DFT results

With HSE06 ΔSCF on r2SCAN+rVV10 geometries, we obtain for a C atom (in C4H10Ga; bonded to 2 H, C and Ga; one of 2 alike) of the adsorbed product of the step N-H* + GaEt3 → N-GaEt2* + C2H6 on β-Si3N4(0001) with 6.0 NH2 and 6.0 NH per nm² (coverage 0.67 per nm²) (remark: not checked against measurements; the product may have lower forms) a core-level C 1s binding-energy shift (relative to C bonded to 2 H, C and Ga in gaseous GaEt3) of -2.25 eV.
With r2SCAN+rVV10, we obtain for the reaction LaCl3(PEt3)* + 3 H* (on O) → La vacancy holding 3 H + LaCl3(PEt3)(g) at a top La atom (originally bonded to 6 O) on La2O3(0001) (hexagonal, bare surface) (surface area of 1.20 nm² per cell) (remark: not checked against measurements; a state may be metastable) an energy to desorb the etch product of 4.71 eV.
Calculations on a free-standing 0.73 nm thick (11-20) film of WC (P-6m2) (5 atomic layers) with RPBE on rescaled r2SCAN geometries (remark: functionals differ widely on its moments) yield a density of states at the Fermi level of 0.426 states/(eV atom).
Calculations on Hf single atom on defective free-standing 1H-MoS2 monolayer with a seven-atom vacancy (1 Mo + its 6 S neighbours) with rev-vdW-DF2 on r2SCAN+rVV10 geometries (remark: not checked against measurements; may not be converged; the empty opening is metastable; leaving the opening costs more) yield a permeation barrier across the sheet, referenced to the landing site of 0.26 eV.
With PBEsol ΔSCF on r2SCAN+rVV10 geometries, we obtain for a Pt atom (in C7H10Pt; bonded to 3 C, and to 3 Co of the surface) of reacted Pt(MeCp)Me3 (split into C7H10Pt (on Co) and 2 × CH3 (on Co)) on clean (0001) surface of cobalt (surface coverage 1.19 nm⁻²) (remark: not checked against measurements; other products may be lower; less sure for a transition metal in a compound) a core-level Pt 4f7/2 binding-energy shift (relative to Pt bonded to 8 C in gaseous Pt(MeCp)Me3, after adding the adsorbate-free surface's work function) of -2.31 eV.
With LAK on r2SCAN geometries, we obtain for an O atom (bonded to 2 In and 1 Ga at 1.83 to 2.10 Å) in amorphous In-Ga-O with In:Ga = 1:1 (pristine, quenched model 4) (remark: such values missed their lab check; a learned potential made the glass) a C_Q (e²qQ/h) of ¹⁷O of 4.53 MHz.
With HSE06-D3(BJ)//r2SCAN+rVV10 with a CCSD(T) cluster correction, we obtain for the reaction O-SiH2I* + H → O-SiH2* + HI (ligand's removal by a hydrogen atom; following O-H* + SiH2I2 → O-SiH2I* + HI; the grafted Si is bonded to one O of the surface) on low-cristobalite SiO2(101) carrying 4.9 single (Q³) SiOH groups per 100 Å² (in-plane supercell area of 1.63 nm²) (remark: not checked against measurements; no other adsorption site was searched) an adsorption energy E_ads of the reactant (negative = exothermic) of 0.08 eV.
With binary-encounter-Bethe (BEB) theory on Hartree-Fock orbitals with an ωB97M-V threshold, we obtain for gaseous MnH(CO) (name: carbonylhydridomanganese) (remark: not checked against measurements; Hartree-Fock's electronic state may differ from DFT's) a maximum total electron-impact ionization cross section of 6.58 Å² and an electron kinetic energy at the ionisation cross-section peak (E_peak) of 82 eV.
With rev-vdW-DF2, we obtain for the reaction (MeCp)* + O* → cyclo[C(CH2)CHCHCHCH]* + OH* on Pt(111) (remark: not checked against measurements) a ΔE_rxn (species adsorbed separately) of -0.30 eV.
With transition-state theory with Eckart tunneling on PBE0-D3(BJ)//ωB97X-D3(BJ), we obtain for the addition reaction MoO2Cl2 + HI → MoO(OH)Cl2I in the gas phase (remark: not checked against measurements; may be far slower at low pressure) a log10 k at 100 °C (high-pressure limit, k in cm³ molecule⁻¹ s⁻¹) of -20.6, a log10 k at 200 °C (high-pressure limit, k in cm³ molecule⁻¹ s⁻¹) of -19.2, a log10 k at 300 °C (high-pressure limit, k in cm³ molecule⁻¹ s⁻¹) of -18.2 and a log10 k at 400 °C (high-pressure limit, k in cm³ molecule⁻¹ s⁻¹) of -17.4.
With RPBE//r2SCAN+rVV10, we obtain for the etch step *Ru + *Cl → RuCl(g) (the Ru is an adatom, and takes Cl from the terrace) on Ru(0001) with 1.0 Cl per nm² on its terrace (1.01 nm² cell) (remark: not checked against measurements; the open-shell product is less sure) an effective activation energy Ea,eff (largest uphill climb from any state to a later one, desorption included) of 4.42 eV.
Calculations on a Cl–Te defect pair (Cl_i–Te_Si) in diamond cubic silicon (charge +1, atom: Si with 3 Si at 2.33 to 2.37 Å and 1 Te at 2.54 Å, 2.5 Å from the defect) with HSE06 ΔSCF on r2SCAN geometries (remark: such values missed their lab check; one k-point can split like atoms by about 0.3 eV; the frozen core may make Si's shifts 10 to 20% too large) yield a Si 2p XPS chemical shift relative to the defect-free host of 0.62 eV.
With rev-vdW-DF2//r2SCAN+rVV10, we obtain for hydroxylated rutile SnO2(110), with 4.7 terminal OH and 4.7 bridging OH per nm², after replacing 0.8 OH per nm² by F (surface area of 1.29 nm² per cell) (remark: sensitive to the slab's thickness) an E_vac(modified) − E_vac(unmodified), each relative to the potential deep in the slab of 0.16 eV.
With r2SCAN+rVV10//rev-vdW-DF2, we obtain for SiH2Br2 adsorbed on Si-terminated hexagonal MoSi2(10-11) (remark: the same calculation in rev-vdW-DF2 missed its lab check) an adsorption energy, with more negative values meaning stronger binding of -0.49 eV and a formation energy relative to HBr(g), SiH4(g) and H2(g) of -2.09 eV.
With ωB97M-V without VV10//ωB97X-D3(BJ), we obtain for gaseous Hf(NEt2)3 (name: tris(diethylamido)hafnium) (remark: not checked against measurements) a mean electronic polarisability at zero frequency of 34.7 Å³.
With HISS, we obtain for amorphous indium zinc oxide (In:Zn = 1:5 in atomic ratio) with interstitial hydrogen (mean across sites, EF at CBM, reservoir ½H2) (remark: a learned potential made the glass; not checked against measurements) a formation energy of the defect in the +1 charge state of -0.59 eV and a formation energy of the defect with charge -1 (non-hydride configurations excluded at charge -1) of 0.67 eV.